(101) face of alpha-cristobalite SiO₂ carrying 4.9 hydroxyls per square nanometre as single silanols, V atom (in Cl3HOV; bonded to O and 3 Cl, and to O of the surface) of the adsorbed product of the step O-H* + VOCl3 → O-VCl3(OH)*, coverage 0.61 per nm² by r2SCAN ΔSCF on r2SCAN+rVV10 geometries (remark: not checked against measurements; the product may have lower forms; less sure, as electrons probably drifted into a level that the hole pulls down; less sure for a transition metal in a compound) -> core-level V 2p3/2 binding-energy shift (relative to V bonded to O and 3 Cl in gaseous VOCl3) -0.51 eV, final-state (screening) part of the V 2p3/2 shift (relative to V bonded to O and 3 Cl in gaseous VOCl3) -1.37 eV
the reaction Ir(hfac)(CO)2* → Ir(hfac)(CO)* + CO* on Ir(111) precovered with 23.0 B per nm², 1.61 nm² cell, hfac: hexafluoroacetylacetonate by RPBE//rev-vdW-DF2 (remark: the layer has a lower arrangement that the search missed; the surface itself rearranges; the layer rearranges into a higher form than its reference, and a lower one may exist; the search may have missed a lower arrangement of the layer) -> energy of the transition state relative to the gas-phase reactant -0.01 eV, energy of the transition state less that on the clean surface, both relative to the gas -0.17 eV
α-Al₂O₃ (R3̄c, #167), Bi-for-Al substitution, charge -1, spin 1/2, about C3 symmetry, nucleus: Al with 6 O at 1.88 to 1.99 Å, 3.2 Å from the atom with the most spin by hybrid DFT (HSE06) (remark: the isotropic part lacks core polarization) -> isotropic ²⁷Al hyperfine coupling a 0.45 MHz, axial ²⁷Al hyperfine coupling b (A∥ = a + 2b) 2.15 MHz
cubic In₂O₃, Ir-for-In substitution, on the In site with 6 O neighbours at a mean 2.18 Å, net spin 3 μB at charge +3 and 2 μB at charge +2 by DD-r2SCAN (remark: from an extrapolated curve; such barriers missed their lab check, and real ones can be far lower) -> classical capture barrier from the configuration-coordinate curves (electron capture at charge +3) 1.78 eV
missing O atom near the interface of noncrystalline SiO₂ with the β-Ga₂O₃(010) surface, 5.8 Å into the amorphous SiO2 from interface 1, at a site bonded to 2 Si by hybrid DFT (HSE06) (remark: one site in one model; includes a wider rearrangement of the stack; not converged with the cell's size; this method missed its lab check) -> effective correlation energy U (charge +1) -1.37 eV
OH-covered monoclinic HfO₂(1̄11) (2.3 terminal OH nm⁻², 2.3 bridging OH nm⁻²), band of the antisymmetric Hf-O stretch of O bonded to two Hf (one mode per cell) at the reacting site before the step (O)2HfCl2* + H2O → (O)2HfCl(OH)* + HCl (earlier: HfCl4 binds at O-H and loses Cl as HCl, then the grafted group loses Cl as HCl to another O-H), 1.3 nm² cell by DFT (PBEsol) (remark: not checked against measurements) -> infrared intensity (per cell, field normal to the surface) 110 km/mol
dimerized Si(100)-(2×1) with one terminal Si-F bond per dimer atom, etch step F(g) → F (on the site's own Si), with the surface's Si-Si parted (the first reaction of F• near the Si-Si dimer bond of (*Si)2(*SiF)SiF; biaxially strained by -2%), 1.14 nm² cell by rev-vdW-DF2//r2SCAN+rVV10 (remark: r2SCAN+rVV10 missed its lab check on barriers; a barrierless path may exist; another bond may react more easily; semilocal DFT tends to lower or remove radicals' barriers; the etchant has already bound at the start; the saddle covers only part of the step; the saddle may be that of another motion) -> reverse barrier 0.56 eV
a regular Ga-O bond near the interface of HfO2 on GaN(0001), 0.0 Å into the GaN from interface 1, the Ga face, (0001), of GaN against HfO2, total charge 0, reaction: among the atoms of Ga-O + H2, a step that breaks O-Hf, O-Hf, Hf-O, Hf-O, Hf-H, Hf-O, O-Hf and H-H and forms O-H, O-Hf, Hf-O, O-Hf, Hf-O, Hf-O, Hf-H and Hf-O by DFT (r2SCAN) (remark: one path at one site in one model; may include a change elsewhere in the stack; not checked against measurements) -> reaction energy (final less initial state) -0.10 eV
AlI₃ on Al/Rh-terminated RhAl(110) with 15.8 preadsorbed Al atoms/nm², 1.01 nm² cell by RPBE//rev-vdW-DF2 (remark: the same calculation in rev-vdW-DF2 missed its lab check on clean surfaces; the surface itself rearranges; an adsorbed state may be short-lived; it may split as it lands; the clean surface was searched harder than the layer) -> change in adsorption energy from the clean surface (positive if weaker) 0.24 eV
wurtzite AlN (P63mc), Sc on Al's site next to a vacancy of Al, net spin 2 μB at charge +1 and 3 μB at charge 0, in a metastable form at charge 0 by DFT (r2SCAN) (remark: the spin is unsure; may be a broken-symmetry spin state; the pair isn't bound at some charges; such values missed their lab check) -> emission width at 0 K (electron capture at charge +1) 0.42 eV
bixbyite Y₂O₃, Sb-for-Y substitution, on the Y site with 6 O neighbours at a mean 2.28 Å, net spin 0 μB at charge -2 and 1 μB at charge -3 by DFT (r2SCAN) (remark: it has rearranged away from the named sites; one charge is never the lowest (negative U); one charge would lose its carrier to a band; such values missed their lab check) -> relaxation energy (charge -2, from the geometry of charge -3) 1.90 eV
clean Si₀.₅Ge₀.₅(001)-(2×1) surface, band of the Si-H stretch of SiH3 bonded to Si (the higher in wavenumber of 2 such; 2 modes per cell) at the reacting site after the step Si2H6(g) → Si2H5* + H* (at the two atoms of one dimer (bare Si and bare Si)), 2.5 nm² cell by DFT (PBEsol) (remark: not checked against measurements; the product may have lower forms; rough, from few k-points) -> infrared intensity (per cell, summed over both in-plane directions) 31 km/mol
bare Mo(110), band of the wag of H bonded to Mo and Si (one mode per cell) at the reacting site before the step Cl* + SiH3* → SiH3Cl (earlier: SiH3Cl dissociates at its bond to Cl), 1.1 nm² cell by DFT (PBEsol) (remark: not checked against measurements) -> infrared intensity (per cell, field normal to the surface) 0.0 km/mol
perovskite SrZrO₃ with 1 substitutional Ca_Zr and 1 V_O in 8 formula units, lowest arrangement found, stress-free, space group P1, pseudocubic axes a ≤ b ≤ c by PBEsol on r2SCAN+rVV10 geometries (remark: this method missed its lab check) -> optical permittivity along a 4.49, optical permittivity along b 4.44, optical permittivity along c 4.48
interstitial P in amorphous Ru₇₂B₂₈, relaxed from the largest voids, mean over sites by DFT (r2SCAN) (remark: not checked against measurements; a learned potential made the glass) -> solution energy (against bulk P) -0.88 eV
product complex of the gas-phase protolysis ScCp2Cl + HI → ScCp2I + HCl, singlet by ωB97X-D3(BJ) -> Sc-Cl distance (bond that the reaction breaks) 2.80 Å, Sc-Cl Mayer bond order (bond that the reaction breaks) 0.40, H-I distance (bond that the reaction breaks) 2.34 Å, H-I Mayer bond order (bond that the reaction breaks) 0.17, Sc-I distance (bond that the reaction forms) 2.82 Å, Sc-I Mayer bond order (bond that the reaction forms) 0.79
interstitial hydrogen near the Si₂N₂O/Si(001) heterointerface, 0.4 Å into the amorphous Si2N2O from interface 2, bonded to 1 N at charge +1, bonded to 1 N at charge -1 by hybrid DFT (HSE06) (remark: one site in one model; the H stays a proton, with its electrons on the stack's own atoms) -> net spin moment (charge state -1) 0.00 μB, length of the H atom's shortest bond, to N (charge state -1) 1.009 Å, intrinsic atomic orbital (IAO) charge of the H atom (charge state -1) 0.32 e
bare (111)-oriented copper surface, C atom (bonded to 3 H and C; one of 6 alike) of intact adsorbed SiH2(NHtBu)2, coverage 0.67 per nm² by r2SCAN on r2SCAN+rVV10 geometries -> Bader charge of C (ground state) 0.04 e, range of the initial-state C 1s shifts over the like atoms (highest less lowest) 0.38 eV
4H-SiC (P63mc), Mg on Si's site next to Si on C's site, in its lowest form at each charge by DD-r2SCAN (remark: not checked against measurements) -> lowest principal value of the elastic dipole (positive if it expands the crystal) (charge -1, Fermi level at the valence band top) 17.3 eV, middle principal value of the elastic dipole (positive if it expands the crystal) (charge -1, Fermi level at the valence band top) 35.9 eV, highest principal value of the elastic dipole (positive if it expands the crystal) (charge -1, Fermi level at the valence band top) 35.9 eV
SiH₂I₂ adsorbed on the clean In₀.₅Ga₀.₅As(110) surface, coverage 0.69 per nm², intact by r2SCAN+rVV10 (remark: the alloy is an ordered stand-in; at best metastable, as a reacted form is lower in r2SCAN+rVV10) -> net Bader charge on the adsorbate 0.07 e, vacuum level shift on adsorption -0.56 eV
hafnium zirconium oxide (HfZrO₄) (Pc, #7), Al-for-Hf substitution paired with a W-for-Hf substitution, polar orthorhombic phase, Hf and Zr in alternate (001) planes, charge -1, spin 1, about C1 symmetry, nucleus: Al with 6 O at 1.89 to 2.13 Å, part of the defect, 3.72 Å from the atom with the most spin by PBEsol on HSE06 geometries (remark: the isotropic part lacks core polarization) -> isotropic ²⁷Al hyperfine coupling a 5.76 MHz, axial ²⁷Al hyperfine coupling b (A∥ = a + 2b) 0.57 MHz
aqueous cleavage of the Si-H bond of Si(OH)₃-H by HF with H₃O⁺, 3 further explicit waters, etchant at 1 mol/L, its parts already together, associative path by PBE0-D3(BJ)/SMD//B3LYP-D4 (remark: this method missed its lab check) -> Gibbs energy of the reactant complex relative to the separated reactants (25 °C) 20.7 kJ/mol, Gibbs energy of the first transition state relative to the separated reactants (Si-F forms and H transfer, 25 °C) 65.0 kJ/mol, Gibbs energy of the intermediate relative to the separated reactants (adduct, 25 °C) 46.4 kJ/mol, Gibbs energy of the second transition state relative to the separated reactants (Si-H breaks and H transfer, 25 °C) 69.8 kJ/mol, Gibbs energy of the product complex relative to the separated reactants (25 °C) -77.8 kJ/mol
β-Si₃N₄(0001) surface terminated with 6.0 NH₂ and 6.0 NH per nm², band of the symmetric N-C stretch of CH3 bonded to N (one mode per cell) at the reacting site after the step N-Hf(NH2)(NMe2)2* + NH3 → N-Hf(NH2)2(NMe2)* + HNMe2 (earlier: Hf(NMe2)4 binds at N-H and loses NMe2 as HNMe2, then NH3 replaces the grafted group's NMe2 with NH2, releasing HNMe2), 1.5 nm² cell by r2SCAN+rVV10 (remark: the product may have lower forms) -> mean length of the stretching bonds 1.448 Å, Cartesian force constant between the bond's two atoms (along the bond) 20.2 eV/Å², share of the named motion in the band 70 %
bare hexagonal La2O3(0001), band of the antisymmetric Mo-O stretch of O bonded to La and Mo (2 modes per cell) at the reacting site after the step MoO2Cl2 → MoO2Cl* + Cl*, 1.2 nm² cell by DFT (PBEsol) (remark: such values missed their lab check in r2SCAN+rVV10; the product may have lower forms) -> harmonic wavenumber (intensity-weighted mean) 817 cm-1
the reaction HI* → H* + I* on Rh(111) precovered with 1.9 (MeCp) per nm², 1.57 nm² cell by optB88-vdW//rev-vdW-DF2 (remark: not checked against measurements; a bond is so stretched that an adsorbate may be little more than its pieces; includes a transfer of charge that depends on the cell, and is probably overstated) -> reaction energy (each species adsorbed separately) -1.86 eV
reaction Si2Cl6* → 2 SiCl3* on Ni-terminated δ-Ni2Si(100) (axes b < a < c) precovered with 13.4 Si per nm², 1.05 nm² cell by optB88-vdW//rev-vdW-DF2 (remark: the same calculation in rev-vdW-DF2 missed its lab check on clean surfaces' barriers; a lower path, on which other bonds change too, may exist; only an estimate, as no saddle converged) -> activation barrier from the adsorbed reactant 0.76 eV, energy of the transition state relative to the gas-phase reactant -0.01 eV
surface-hydroxylated anatase TiO₂(001) (4.7 OH_t/nm²), C atom (in C8H20N2Ti; bonded to 3 H and C; one of 4 alike) of the adsorbed product of the step O-H* + O-Ti(NEt2)3* → (O)2Ti(NEt2)2* + HNEt2 (earlier: Ti(NEt2)4 binds at O-H and loses NEt2 as HNEt2), coverage 0.78 per nm² by r2SCAN+rVV10 (remark: the real surface's full reconstruction is left out; the product may have lower forms) -> bond length C-H 1.09 Å, bond length C-C 1.52 Å, height above the adsorbate-free surface's top heavy atom 3.5 Å
In-Zn-O in the amorphous phase (In:Zn at. ratio 2:1), O atom (bonded to 3 In and 1 Zn; 3.24 Å from the defect) at an O vacancy holding two H (charge +2; as one H on metal and a hydroxyl; the missing O was bonded to 4 In; nearest metals In at 2.1 Å, In at 2.3 Å, In at 2.3 Å, In at 2.7 Å and Zn at 3.7 Å) by LAK on r2SCAN geometries (remark: such values missed their lab check; a learned potential made the glass) -> quadrupole coupling C_Q of ¹⁷O -1.85 MHz
the aqueous cleavage of the Ge-O bond of Ge(OH)-OGeOH (a cluster model of GeO) by H2O2 (keeping its O-O bond), 3 further explicit waters, etchant at 1 mol/L, associative path by ωB97M-V/C-PCM//B3LYP-D4 (remark: this method missed its lab check) -> Gibbs energy of the reactant complex relative to the separated reactants (25 °C) 33.4 kJ/mol, Gibbs energy of the first intermediate relative to the separated reactants (adduct, 25 °C) -4.2 kJ/mol, Gibbs energy of the second transition state relative to the separated reactants (3 H transfers, 25 °C) 33.8 kJ/mol, Gibbs energy of the second intermediate relative to the separated reactants (adduct, 25 °C) 10.6 kJ/mol, Gibbs energy of the product complex relative to the separated reactants (25 °C) -1.5 kJ/mol
cubic BAs (F4̄3m, #216), Si-for-As substitution paired with an interstitial H atom, charge 0, Cs symmetry by PBEsol at r2SCAN's lattice -> bond length H-B (at the defect, 64-site cell, one k-point) 1.234 Å, bond length Si-H (at the defect, 64-site cell, one k-point) 1.609 Å
lead zirconium titanium oxide (Pb₂ZrTiO₆) (R3m, #160), Re-for-Zr substitution by DFT (r2SCAN) (remark: the spin is unsure) -> unpaired electrons (charge +3) 0.0, unpaired electrons (charge +2) 1, unpaired electrons (charge +1) 2, unpaired electrons (charge 0) 3, unpaired electrons (charge -1) 2, unpaired electrons (charge -2) 1
atomic fluorine (one atom) on free-standing pristine ML 1H-WSe₂ by transition-state theory on rev-vdW-DF2 on r2SCAN+rVV10 geometries (remark: not checked against measurements; the atom probably desorbs more easily than it passes; rough, by a factor of ten or more; no tunnelling) -> log10 of the rate of crossing the barrier through the sheet in s⁻¹ (from where it lands, 25 °C) -39.5, log10 of the rate of crossing the barrier through the sheet in s⁻¹ (from where it lands, 400 °C) -11.0